First-principles data

## UAgP2 (I4/mmm)
r²SCAN results
remark: doubtful: it includes the strain energy of another functional's geometry
E_f: -0.59 eV/atom